DFT results

[r2SCAN+rVV10] triclinic AgTa2F12 (P-1): average atomic basin volume of silver from Bader analysis = 14.9 Å^3, average atomic basin volume of tantalum from Bader analysis = 8.8 Å^3, average atomic basin volume of fluorine from Bader analysis = 14.7 Å^3